- Al8SbAs7 (space group F-43m), Si on Sb's site, an ordered alloy: r2SCAN N_unpaired (q = 0) 1, N_unpaired (q = -1) 0.0, Si local moment for q = 0 (PAW sphere) 0.09 Bohr magnetons
- amorphous oxide of In and Ga in the atomic ratio 1:5, In atom (bonded to 6 O; 3.85 Å from the defect) at an O vacancy (charge +2; the missing O was bonded to 3 Ga; nearest metals Ga at 2.1 Å, Ga at 2.3 Å, Ga at 2.7 Å, Ga at 2.7 Å and Ga at 3.8 Å): HSE06 on r²SCAN geometries (remark: such values missed their lab check, which had only other elements; a learned potential made the glass) ¹¹⁵In nuclear quadrupole coupling constant (C_Q) -244 MHz
- adsorbed NbBr₅ on Si-terminated NbSi₂(101̄2) carrying 7.8 pre-adsorbed Cl per nm², slab cell with a surface area of 1.53 nm²: r²SCAN+rVV10//rev-vdW-DF2 (remark: the same calculation in rev-vdW-DF2 missed its lab check on clean surfaces; the surface itself rearranges; an adsorbed state may be short-lived; the layer has a lower arrangement that the search missed) binding energy to the surface (negative if bound) -0.54 eV
- the reaction HCOOH* → CHOH* + O* on Mo(321) precovered with 3.6 N(CH3)2 per nm², 1.11 nm² cell: harmonic transition-state theory on optB88-vdW//rev-vdW-DF2 (remark: the same calculation in rev-vdW-DF2 missed its lab check on clean surfaces' barriers; an adsorbed state may be short-lived) log10(k_rev/s⁻¹) at 300 °C, per site at unit coverages 0.3
- reaction Zr(MeCp)* + H* → Zr* + MeCpH* on Al-terminated D023-ZrAl3(110), MeCpH: 1-methylcyclopentadiene: harmonic transition-state theory on r²SCAN+rVV10//rev-vdW-DF2 (remark: the same calculation in rev-vdW-DF2 missed its lab check on barriers; the path's real top is probably higher; only an estimate, as no saddle converged) log10(k_rev/s⁻¹) at 300 °C, per site at unit coverages 7.9
- HCHO(a) → CH₂(a) + O(a) on Ru(0001) precovered with 2.9 trimethylenemethane/nm², 1.02 nm² cell, tmm: trimethylenemethane: rev-vdW-DF2 (remark: this method missed its lab check on clean surfaces' barriers; any barrier to entering the layer is left out) Ea,app (from the gas-phase reactant) 0.00 eV
- chlorine-terminated m-HfO₂(1̄11) with a Cl surface density of 9.2 nm⁻², ligand transfer Cl* + HI → I* + HCl, which hands I to a top Hf atom (originally bonded to 4 O and 3 Cl), 1.31 nm² slab cell: ωB97M-V//r²SCAN+rVV10 (remark: r2SCAN+rVV10 missed its lab check on barriers; a far lower form of the product probably exists; a lower path may exist; includes the strain of a crowded layer; the saddle may be that of another motion) reverse barrier from the adsorbed products 0.24 eV
- amorphous indium gallium zinc oxide with an atomic ratio of In:Ga:Zn = 3:2:1, O atom (bonded to 2 In and 1 Zn; to 3 In without the defect; 3.32 Å from the defect) at an O vacancy (charge 0; the missing O was bonded to 4 In; nearest metals In at 1.7 Å, In at 2.1 Å, In at 2.1 Å, In at 2.3 Å and Ga at 3.3 Å): HSE06 on r²SCAN geometries (remark: such values missed their lab check; a learned potential made the glass) NQCC C_Q for ¹⁷O 5.63 MHz
- O-deficient, Tb-doped monoclinic ZrO₂ (P21/c), 12.5% of cation sites holding Tb and 3.12% of O sites empty for charge neutrality, cell and ions relaxed to zero stress, single Zr₂₈Tb₄O₆₂ SQS cell: HSE06 (remark: not checked against measurements) mean optical dielectric constant 4.38
- niobium (space group Im3̄m, cubic), vacancy-mediated Be diffusion, Nb-site substitutional–vacancy pair, vacancy also on the Nb site: r2SCAN Bader charge on Be at the saddle point 0.06 e, Be magnetic moment at the saddle point 0 Bohr magnetons, defect relaxation volume in the saddle-point configuration -13.5 Å³, d_min(Be-Nb) at the TS 2.71 Å
- Si₃H₈* → SiH₃SiHSiH₃* + H* on Si-terminated Mo₃Si(110) with 8.9 Si/nm² preadsorbed, slab cell with a surface area of 1.35 nm²: r²SCAN+rVV10//rev-vdW-DF2 (remark: not checked against measurements) reaction energy with each species adsorbed separately -1.29 eV
- gas-phase reaction of ReF₆ with CH₃CH(CH₃)OH to form Re(CH₃CH(CH₃)O)F₅ by proton transfer and HF elimination: transition-state theory with Eckart tunneling on ωB97M-V//ωB97X-D3(BJ) (remark: this method missed its lab check on rates; strong spin-orbit coupling is left out) high-pressure-limit log₁₀(reaction efficiency per collision) at 100 °C -10.4, high-pressure-limit log₁₀(reaction efficiency per collision) at 200 °C -9.6, high-pressure-limit log₁₀(reaction efficiency per collision) at 300 °C -9.0, high-pressure-limit log₁₀(reaction efficiency per collision) at 400 °C -8.6